compound, symmetry, system, theory, remark, calculated band gap [eV], experimental value
Sr4CaS5, I4/mmm, "(100) surface, 4.2 Å film", optB88-vdW, -, 2.6, -
ScSbSe2Te, "Cm, monoclinic", -, r²SCAN+D3(BJ), -, 0.7, -
rubidium nickel tribromide(11-20) slab, "P63/mmc, hexagonal", 7.2 Å thick film, HSEsol, not the ground state, 3.4, -
silver tin antimonide (AgSn2Sb), "R-3m, rhombohedral", "(11-20) facet, 8.4 Å thick film", HSE06 hybrid DFT, -, 0.0, -
ScZrTiAl, P4/nmm, "(100) surface, 10.4 Å film", HSE06 hybrid DFT, -, 0.0, -
Rh3Pt, I4/mmm, "(100) surface, 5.7 Å film", r²SCAN+D3(BJ)-ATM, -, 0.0, -
iridium nickel selenide (IrNi3Se8), "P-3m1, trigonal", "atomically thin sheet, 1-layer", HSE06+D3(BJ), -, 0.0, -
palladium(311) slab, "Fm-3m, cubic", 3.5 Å thick film, HSE06 hybrid DFT, -, 0.0, "bulk Pd (Fm-3m): band gap 0 eV (a metal, no gap)"
magnesium zinc selenide (MgZn4Se5), "I-4, tetragonal", "(100) facet, 9.0 Å thick film", DFT (PBEsol), -, 1.4, -
K2CdGeSe4, I-42m, "(001) surface, 13.6 Å film", HSE06 hybrid DFT, -, 0.6, -
germanium(II) sulfide(11-20) slab, "R3m, rhombohedral", 5.6 Å thick film, HSE06@PBE, -, 1.0, "bulk GeS (orthorhombic distorted rocksalt, Pnma): band gap 1.7 eV"
Ge5Si, C2/m, -, GLLB-SC, -, 0.5, -